{"compound": "chlorine-passivated Si(100)-2×1 surface with one chlorine atom on each dimer atom", "system": "etch step (*Si)2(*SiCl)SnCl + HCl(g) → (*Si)(*SiCl)SnCl2 + *SiH (HCl breaking the Sn-Si back bond; Sn in place of the reacting Si atom), simulation cell of 1.18 nm²", "method": "r2SCAN+rVV10", "zero-point correction to the activation barrier (from the adsorbed state) [eV]": -0.09, "zero-point correction to the transition-state energy (relative to the separated reactants) [eV]": -0.06, "zero-point correction to the adsorption energy before reaction [eV]": 0.03, "zero-point correction to the reaction energy (from the separated reactants to the product) [eV]": 0.05}